First-principles data

Compound  Space group  Functional  Remark  Result
Gd$_{6}$C$_{3}$Cl$_{5}$  C2/m, #12  r²SCAN  metallic, and in good metals electrons carry most of the heat  bulk/shear modulus ratio 1.54; longitudinal sound velocity 3.94 km s⁻¹; transverse elastic wave velocity v$_{t}$ 2.32 km s⁻¹; mean sound speed 2.57 km s⁻¹; Debye characteristic temperature 273 K; minimum lattice thermal conductivity κ$_{min}$ 0.61 W/(m K)
cesium indium oxide (CsInO$_{2}$)  Pna2$_{1}$, #33  r²SCAN  -  atomic volume 21.4 Å³ per atom
lithium strontium cerium selenide LiSr2CeSe4  P2/m  r²SCAN+rVV10  -  electron effective mass along [101] 0.38 m_e; b-axis electron effective mass 0.44 m_e; electron effective mass along [10$\bar{1}$] 3.2 m_e
thallium silver zirconium telluride (TlAg$_{3}$ZrTe$_{4}$)  P$\bar{4}$3m, #215  r²SCAN+rVV10  -  atomic volume 34.4 Å³ per atom
YNi$_{4}$ZnAl$_{2}$ intermetallic  R$\bar{3}$m, #166  r²SCAN  -  bandwidth of hyperbolic dispersion 0.00 eV; average interband ε₂ between 800 and 2500 nm 45
KMg$_{4}$Bi$_{3}$ intermetallic  P4/mmm, #123  r²SCAN shifted to the HSE06 gap + SOC  -  zero-frequency electronic refractive index 3.42; optical dielectric constant 11.7; index of refraction n for 589 nm light 3.96; birefringence Δn at long wavelengths 0.132; birefringence at 589 nm 0.093; direct absorption onset at α = 1 μm⁻¹ 0.74 eV
MgAu$_{12}$Zn$_{6}$ intermetallic  R$\bar{3}$, #148  r²SCAN  -  Au–Zn nearest-neighbor distance 2.68 Å; Mg–Au nearest-neighbor distance 2.92 Å
TiZrSi$_{2}$Se$_{2}$  P4mm, #99  r²SCAN  -  stiffness coefficient c$_{11}$ 242 GPa; stiffness coefficient c$_{12}$ 58.8 GPa; stiffness coefficient c$_{13}$ 48.2 GPa; stiffness coefficient c$_{33}$ 24.8 GPa; stiffness coefficient c$_{44}$ 58.7 GPa; stiffness coefficient c$_{66}$ 112 GPa
terbium ruthenium boride (Tb$_{2}$RuB$_{6}$)  Pbam, #55  r²SCAN  -  L* 75; CIELAB a* (+ red, − green) -2; b* value 2; chroma C* 3
yttrium scandium telluride (YScTe$_{2}$)  R$\bar{3}$m, #166  HSE  -  computed electronic band gap 0.00 eV
magnesium sulfide (MgS)  P6$_{3}$/m, #176  r²SCAN+rVV10  -  Mg–S nearest-neighbor distance 2.40 Å
C$_{9}$H$_{12}$OS$_{5}$  P$\bar{1}$, #2  r²SCAN+rVV10  -  formation energy -0.07 eV per atom
calcium scandium oxide (CaSc$_{2}$O$_{4}$)  Pnma, #62  r²SCAN + SOC  -  VB spin splitting 0.00 meV; valence-band spin-splitting coefficient α 0.00 eV Å; spin-orbit-induced spin splitting in the conduction band 0.00 meV; CB spin-splitting coefficient α 0.00 eV Å
V6PdGa  Pm-3  r²SCAN  -  imaginary part of the dielectric constant due to interband transitions at 0.5 eV 96; imaginary part of the dielectric constant due to interband transitions at 0.75 eV 62; imaginary part of the dielectric constant due to interband transitions at 1 eV 56; imaginary part of the dielectric constant due to interband transitions at 1.25 eV 51; imaginary part of the dielectric constant due to interband transitions at 1.5 eV 45; imaginary part of the dielectric constant due to interband transitions at 2 eV 31
rhodium telluride (RhTe$_{5}$)  Cmmm, #65  r²SCAN+rVV10  -  unscreened plasma energy of the conduction electrons 5.33 eV; minimum Drude plasma frequency over polarization directions 1.69 eV; ħω of the lowest plasmon 5.60 eV; −ε′/ε″ (633 nm) 0.64; solar-weighted absorptance of an optically thick sample 28 %; luminous transmittance of a 10 nm thick film 22 %
Sm2Si2O7  P-1  r²SCAN  -  conduction-band effective mass at 21° from the a axis 0.53 m_e; electron mass 9° off the [101] direction 0.55 m_e; electron effective mass at 9° from the b axis 0.63 m_e